Computed values

According to r2SCAN, indium on the tin site (site 4 of 8) in AuCuSn₂ (space group #156) (substitution level 1/24) has a mean density of states in a window of roughly ±0.4 eV centred on EF of 0.324 states/eV per atom.
At the HSEsol level, the (112̄0) facet of TiIrGe (space group #187) (t_film = 8.5 Å) shows a mean density of states in a window of roughly ±0.2 eV centred on EF of 0.774 states/eV per atom.
At the HSE06 level, a neutral Ta vacancy (site 1 of 3) in Ta4NbVN6 (space group P-6) (36-atom cell, from the pure elements) (remark: doubtful: it includes the strain energy of another functional's geometry) shows an E_f of 5.55 eV.
At the HISS level, CuAu-type copper indium sulfide shows a calculated widest DOS gap near the Fermi level EF of 1.814 eV and a calculated energy gap between occupied and unoccupied states of 1.814 eV. In the lab, CuInS2 (chalcopyrite, I-42d) shows a band gap of 1.43 eV.
According to rev-vdW-DF2, Ca substituting for Sn in Ta3Sn (space group Pm-3n) (1 in 8) has a mean density of states in a window of roughly ±0.4 eV centred on EF of 0.964 states/eV per atom.
At the PBEsol level, a neutral Mo vacancy (14-fold site) in Ta2Mo3 (space group I4/mmm) (25-atom cell) shows a mean density of states in a window of roughly ±0.4 eV centred on EF of 0.707 states/eV per atom.
At the AM05 level, nickel on the copper site in YbPdCu₄ (space group #216) (substitution level 1/16) shows a mean density of states in a window of roughly ±0.4 eV centred on EF of 0.315 states/eV per atom.
According to SCAN, a two-dimensional structure of HfZrS₂Se₂ has an IP of 6.26 eV.
At the r2SCAN level, rubidium on the potassium site (6-fold site) in K₂NaBP₂ (space group #12) (substitution level 1/12) shows an a-axis lattice constant of 12.55 Å, a unit cell dimension b of 4.986 Å, a cell length c of 12.12 Å, a mean distance between the dopant and its 6 nearest neighbours of 3.392 Å and an atomic volume change ΔΩ/Ω0 of 0.814 %.
At the r2SCAN level, CaScPt2Al (space group I-4m2) shows a heat of formation of -1.12 eV atom⁻¹.
At the MS2 level, a neutral vacant potassium site (14-fold site) in K₃Cu₃As₂ (space group #166) (32 atoms per supercell, pure elements as reference) (remark: doubtful: it includes the strain energy of another functional's geometry) shows an E_f of 1.71 eV.
At the r2SCAN level, neutral antisite hafnium on the indium sublattice in Hf₂InN (space group #160) (supercell of 28 atoms) shows an average outward displacement of the defect's nearest neighbors of -0.017 Å and a max. displacement of host atoms of 0.082 Å.
According to r2SCAN, neutral antisite sulfur on the tellurium sublattice (site 5 of 5) in Cd₂Hg₄STe₅ (space group #156) (36 atoms per supercell, pure elements as reference) has an E_f of 0.13 eV.
At the r²SCAN+rVV10 level, the (100) facet of Sc₂V₃O₈ (space group #12) (t_film = 14.9 Å) shows an IP of 1.48 eV.
According to SCAN0, GaAlBAs₃ (space group #6) has a calculated widest DOS gap near the Fermi level EF of 2.168 eV and a calculated energy gap between occupied and unoccupied states of 2.168 eV.
At the HSE06 level, the (110) facet of Ru₄IrNiAl₄ (space group #99) (t_film = 6.2 Å) shows a mean density of states in a window of roughly ±0.2 eV centred on EF of 0.541 states/eV per atom.
According to HSE06, the (112̄0) facet of La₃Pd₂Ag (space group #167) (t_film = 7.7 Å) has a calculated band gap of 0.00 eV.
According to r2SCAN, InGa3As4 (space group Pm-3m) has a V/N of 20.1 Å^3/atom.
At the HSE06 level, the (100) facet of BaPdSn₃ (space group #107) (t_film = 4.9 Å) (remark: doubtful: it includes the strain energy of another functional's geometry) shows a specific surface energy of 0.66 J m-2.
According to PBEsol, Cs₂MgZnTl₂F₈ (space group #38) has a heat of formation of -2.52 eV atom⁻¹.
According to PET-MAD-S 1.6 (machine-learned potential), V₃Al (space group #65) has a heat of formation of -0.12 eV atom⁻¹.
At the LDA level, the (100) facet of LaAg₅Zn₇ (space group #5) (t_film = 4.6 Å) (remark: doubtful: it includes the strain energy of another functional's geometry) shows a specific surface energy of 1.28 J m-2.
According to HSE06, the (001) facet of ZrIr₂ (space group #141) (t_film = 18.5 Å) has a calculated band gap of 0.00 eV. Measurements on bulk ZrIr2 (Laves, Fd-3m) find a band gap of 0 eV (a metal, no gap).
At the TASK level, bromine on the oxygen site (next to 1 Sn and 2 Ti) in Sn₂TiO₄ (space group #135) (substitution level 1/16) shows a total magnetic moment per cell of 1 μ_B and a largest single-site spin moment (m_max) of 0.448 μ_B.
According to r2SCAN, indium on the gallium site in GaSn₂Sb (space group #122) (substitution level 1/8) has an energy of substitution of 0.19 eV.
At the HSE06 level, Y₆SbP₂S₃ (space group #2) shows a mean density of states in a window of roughly ±0.4 eV centred on EF of 0.268 states/eV per atom.
At the N12 level, gallium on the aluminum site (13-fold site) in φ-Mn₃Al₁₀ (substitution level 1/20) shows a mean density of states in a window of roughly ±0.4 eV centred on EF of 0.547 states/eV per atom, a spin polarization near EF of 7.34 %, a total magnetic moment per cell of 5.37 μ_B and a largest single-site spin moment (m_max) of 1.102 μ_B.
At the rev-vdW-DF2 level, MgAuZn2 (space group I-4m2) shows a mean density of states in a window of roughly ±0.2 eV centred on EF of 0.249 states/eV per atom and a mean Fermi velocity ⟨vF⟩ of 10.91 10⁵ m/s.
According to r2SCAN, germanium on the indium site in Ca₂Au₃InAl₄ (space group #115) (substitution level 1/4) has an a-axis lattice constant of 4.344 Å, a cell length c of 10.90 Å, a mean distance between the dopant and its 4 nearest neighbours of 2.573 Å and an atomic volume change ΔΩ/Ω0 of -0.919 %.
At the r2SCAN level, RbGeF₂Cl (space group #11) (remark: doubtful) shows an electron effective mass m* of 3.23 mₑ.
At the HSE06 level, Pt substituting for Si in stannite Cu2HgSiTe4 (space group I-42m) (1 in 5) (remark: doubtful) shows a calculated widest DOS gap near the Fermi level EF of 0.207 eV and a calculated energy gap between occupied and unoccupied states of 0.207 eV.
At the MS0 level, the (0001) facet of Cs₃Bi₂Cl₉ (cesium nonachlorodibismuthate) (space group #150) (t_film = 9.4 Å) shows an EA of 3.00 eV.